Simulation summary

## Ge₂Pd₅PtSi (space group No. 6), -2% uniaxial strain along [100]
PET-OMat-S (machine-learned potential) results
volume: 15.2 Å³ per atom

## Cd₄Hg₂SSe₅ (space group No. 156), +1.6% biaxial strain in the (11-20) plane
Stillinger-Weber (force field) results
volume: 27.9 Å³ per atom